crystal, system, method, remark, first vertical ionization energy [eV], IP_ad [eV], EA_vert [eV], adiabatic electron affinity (anion is a weakly bound complex of fragments) [eV], vertical photodetachment energy of the anion (loosely associated fragments) [eV]
gaseous SnCl2(NCMe), name: (acetonitrile)dichlorotin, CCSD(T)//ωB97X-D3(BJ), not checked against measurements, 9.63, 8.56, 0.40, 1.51, 2.20